| formula | system | method | result |
|---|---|---|---|
| α-quartz O2Si | boron–fluorine defect pair (B_Si–F_O), C1 geometry, q = 0 | r2SCAN | interatomic distance d_B–O from the defect B, averaged over 3 adjacent O atoms 1.370 Å; F–Si bond length at the defect 1.582 Å; net spin magnetic moment 0 μB |
| B1 MgO | boron–sodium defect pair (B_Mg–Na_Mg), charge state 0, Cs symmetry | PBEsol at r2SCAN's lattice | interatomic distance d_B–O from the defect B, averaged over 3 adjacent O atoms 1.413 Å; interatomic distance d_Na–O from the defect Na, averaged over 3 adjacent O atoms 2.163 Å |